DFT results

Crystal & Symmetry & Theory & Remark & Result \\
\hline
ZnAuNiSr & R3m & MACE-MPA-0 (machine-learned potential) & - & elastic constant C44 13.95 GPa; Poisson's ratio (Hill average) 0.299; longitudinal speed of sound in a polycrystal 3.281 km/s; transverse speed of sound in a polycrystal 1.756 km/s; elastic Debye temperature 207.2 K \\
KB₃S₅ & P1 & r2SCAN+D3(BJ) & without LO-TO splitting & highest zone-center phonon 972 cm⁻¹ \\